DFT results

Formula, Symmetry, System, Method, Remark, Result
BeS3TeZn3, #46, -, HSE06, -, median energy of optical excitations 6.816 eV
Sr2AlNbO6, Fm-3m, +2.4% uniaxial strain along [111], r2SCAN, doubtful: the result may have an error that comes from the set-up or the analysis, average electron effective mass 0.96 m_0
Co3Sn2Ti2, #160, -, PBEsol, -, unit-cell edge length a 4.192 Å; c-axis length 20.34 Å; calculated density 8.204 g cm⁻³; average nearest-neighbour interatomic distance 2.535 Å
AlCu2Sr2, #166, -2.4% biaxial strain in the (0001) plane, PET-OMat-S (machine-learned potential), -, strain-induced change in total energy 12.92 meV atom⁻¹; avg. in-plane stress (+ = tension) -2.858 GPa
wurtzite AsGa, #186, +1.8% shear strain between [0001] and [1-100], GFN1-xTB (tight binding), -, strain-induced change in total energy 0.565 meV atom⁻¹; shear stress 0.428 GPa
CMg2, #225, -, r2SCAN, -, V/N 13.2 Å^3/atom
AgCu3Mo2Nb2, #99, -, PET-OMat-S (machine-learned potential), -, min. optical phonon freq. at Γ (imag. as negative) -42.46 cm⁻¹
La2NiP, #62, -, r2SCAN, -, E_form -1.01 eV per atom
AlCo4Hf3, #166, -, r2SCAN, -, magnetic moment 0.38 μB/atom
Al2As3In3Sb2, #44, -, mBEEF, -, V/N 28.6 Å^3/atom
O9Pb3Ti2Zr, #123, at 1.5 GPa, r2SCAN, -, direction-averaged hole mass m_h (harmonic mean) 0.459 m_0
GaO3V, #161, -, r2SCAN, -, V/N 10.0 Å^3/atom
Sc3As2Se, P63/mmc, +1.5% uniaxial strain along [0001], PET-OMat-S (machine-learned potential), -, V/N 20.9 Å^3/atom
Ge2MgPdPt, #119, -, HSE12, -, V/N 18.0 Å^3/atom
Al5As5InSb, #8, +0.8% uniaxial strain along [010], HSE06, -, calculated VBM–CBM gap 1.72 eV
La2P, #139, "-2.25% biaxial strain in the (001) plane, other dimensions held", SevenNet-0 (machine-learned potential), -, strain-induced change in total energy 7.629 meV atom⁻¹; avg. in-plane stress (+ = tension) -2.125 GPa
CoMoRu, #194, on the lattice of TaRuCo, r2SCAN, -, magnetic moment 0.00 μB/atom
CuIn3P2Te2, P-4m2, -, PBEsol, without LO-TO splitting, maximum zone-center phonon frequency (no LO-TO splitting) 304 cm⁻¹
Hf2S7SeZr2, #156, -1% uniaxial strain along [0001], MACE-MPA-0+D3(BJ) (machine-learned potential), -, strain-induced change in total energy 0.331 meV atom⁻¹; uniaxial stress (tension positive) -0.496 GPa
CuLi2IrH6, P-3m1, -, rSCAN, -, calculated VBM–CBM gap 1.51 eV
ScMn2B6, Immm, -, r2SCAN, -, V/N 8.6 Å^3/atom
Ba4Au4AsPBi2, P-6m2, -, r2SCAN, -, E_form -0.95 eV per atom
AgAl4Co2Ni, #25, on the lattice of Co2NiCuAl4, optB88-vdW, -, density of electronic states g(E) within roughly 0.2 eV on either side of the Fermi level 0.427 states/eV per atom
RuSn8, #189, -, SG4, -, density of electronic states g(E) within roughly 0.2 eV on either side of the Fermi level 0.529 states/eV per atom
C8H18N2Se4, #12, -, rVV10, -, V/N 11.7 Å^3/atom
Lu3Ru2Al, P4/mmm, -1.2% biaxial strain in the (001) plane, PBEsol, -, V/N 18.8 Å^3/atom
HgS2Te3Zn4, #160, +1% biaxial strain in the (0001) plane, r2SCAN, -, perpendicular strain ε_⊥ along the (0001) normal -0.637 %
CdClI, #10, -, HSE06+D3, -, V/N 31.6 Å^3/atom
Co2LiSbSe4, #121, -, HSE06, -, calculated VBM–CBM gap 0.00 eV
MgNi9Y2, #160, -1.5% biaxial strain in the (10-10) plane, r2SCAN, -, magnetic moment 0.22 μB/atom
Ga2SeTe, #46, "+3% biaxial strain in the (001) plane, other dimensions held", MACE-MPA-0 (machine-learned potential), -, strain-induced change in total energy 10.44 meV atom⁻¹; avg. in-plane stress (+ = tension) 1.895 GPa
Fe2GeMn4Si, #115, -1.2% biaxial strain in the (001) plane, MACE-MPA-0 (machine-learned potential), -, strain-induced change in total energy 1.810 meV atom⁻¹; avg. in-plane stress (+ = tension) -2.072 GPa